Compound	Symmetry	Case	Method	Remark	Result	observed
Au4Ga3Sn3 intermetallic	P3m1, trigonal	neutral Au(Sn) (site 1 of 3), periodic cell with 40 atoms	r2SCAN meta-GGA	-	DOS within ~0.4 eV of EF 0.349 states/eV per atom	-
(101)-oriented alpha-cristobalite silicon(IV) oxide surface	-	thickness t = 4.1 Å	HSE06 hybrid DFT	doubtful	E_vac − E_CBM 2.17 eV	SiO2 (amorphous): electron affinity 0.9 eV (300 K, approximate)
Zr3NbBi intermetallic	-	(001)-oriented slab, thickness t ≈ 11 Å (ordered-cell indices), Sn substitution at the outermost Bi sites	HSE06 hybrid DFT	-	work function φ 4.42 eV	-
calcium gallium antimonide Ca4GaSb	P4/mmm, tetragonal	neutral V(Ca), periodic cell with 24 atoms	r²SCAN+SOC	-	DOS within ~0.4 eV of EF 0.535 states/eV per atom	-
copper cobalt bromide Cu2CoBr4	I-42m, tetragonal	-	GGA-PBEsol	-	elastic modulus C33 34.07 GPa; elastic modulus C44 17.54 GPa; maximum atom-resolved spin moment 2.244 μ_B; νH 0.296; polycrystalline longitudinal elastic wave velocity vl 2.847 km/s; transverse wave speed cT in a polycrystalline solid 1.534 km/s	-
hafnium zirconium tin selenide Hf2ZrSnSe8	P2/m, monoclinic	-	r²SCAN+D3(BJ)	-	DOS within ~0.4 eV of EF 0.167 states/eV per atom	-
(010)-oriented AgHgSI surface	P212121, orthorhombic	thickness t = 3.8 Å	r2SCAN meta-GGA	-	ionization energy 5.81 eV	-
Nb2CuAl3 intermetallic	R-3m, rhombohedral	neutral Cu(Al), 24-atom host supercell, chemical potentials taken from the elemental phases	r²SCAN+SOC	doubtful: it includes the strain energy of another functional's geometry	E_f 0.90 eV	-
AgCu4Sn intermetallic	F-43m, cubic	neutral V(Ag), 24-atom host supercell, chemical potentials taken from the elemental phases	DFT-LDA	doubtful: it includes the strain energy of another functional's geometry	E_f 1.02 eV	-
strontium aluminum tin oxide Sr3Al2SnO9	P-3m1, trigonal	-	r2SCAN meta-GGA	-	DOS within ~0.4 eV of EF 0.572 states/eV per atom	-
sodium iridium sulfide NaIrS2	P-3m1, trigonal	-	SCAN+rVV10	doubtful: it includes the strain energy of another functional's geometry	formation energy from the elements -0.88 eV/atom	-
MnNiSn intermetallic	P63/mmc, hexagonal	(11-20) surface, thickness t = 4.3 Å	HSE06 hybrid DFT	doubtful: it includes the strain energy of another functional's geometry	E_surf 0.94 J/m²	-
D024 TiPt3	P63/mmc	-	optB88-vdW	-	calculated Eg 0.00 eV	-
cesium potassium cadmium phosphide Cs2K2CdP2	R-3m, rhombohedral	(11-20) surface, thickness t = 8.6 Å	r2SCAN meta-GGA	-	E_surf 0.28 J/m²	-
CoRh7Al8 intermetallic	Fd-3m, cubic	large pair separation	DFT-LDA	-	DOS within ~0.4 eV of EF 0.369 states/eV per atom	-
BaMgBiH	P4/nmm	-	EV93	doubtful	effective mass of electrons 0.40 m0	-
Sc2SbBi	R-3m	neutral Bi-on-Sb antisite, 28-atom cell, from the pure elements	rev-vdW-DF2	doubtful: it includes the strain energy of another functional's geometry	E_f 0.52 eV	-
(0001)-oriented ilmenite-type zinc tin trioxide surface	R-3, rhombohedral	thickness t = 14.0 Å	GGA-PBEsol	-	E_vac − E_CBM 5.13 eV	-
TbPd2Sn	-	(110) film, about 10 Å thick	r2SCAN meta-GGA	doubtful: the cell isn't fully relaxed	work function φ 3.20 eV	-
yttrium iridium silicide Y2IrSi	Amm2, orthorhombic	(010) surface, thickness t = 4.1 Å	HSE12	-	work function φ 2.81 eV	-
Mg2Zn3Se5	I-4m2	(100) surface, 8.1 Å film	r2SCAN meta-GGA	-	E_surf 0.45 J/m²	-
barium strontium tungsten oxide Ba2SrWO6	C2/m, monoclinic	(010) surface, thickness t = 6.0 Å	rMS-RPBEl	-	ionization energy 4.19 eV	-
Hf2ZrC2N	P3m1	-	r²SCAN+SOC	-	DOS within ~0.2 eV of EF 0.156 states/eV per atom	-
platinum palladium antimonide Pt4Pd3Sb	I4/mmm, tetragonal	-	GGA-PBEsol	-	elastic modulus C33 264.3 GPa; elastic modulus C44 75.47 GPa; νH 0.394; polycrystalline longitudinal elastic wave velocity vl 4.230 km/s; transverse wave speed cT in a polycrystalline solid 1.772 km/s; elastic-constant Debye temperature TD 239.8 K	-